We ran r2SCAN on the recoil ejection of O from the surface of initially bare Al(100), then modified (added O: 0.8 per nm²) (kick along the outward normal to the O atom, which has 3 O-Al bonds to the surface and is outermost, 1.27 nm² cell at 0 K) and found that its average O-Al bond length to the surface before the kick is 1.86 Å, its QTAIM charge of the kicked O atom prior to the kick is -1.76 e and its mean partial charge from Bader analysis on the aluminum attached to it before momentum transfer is 0.70 e.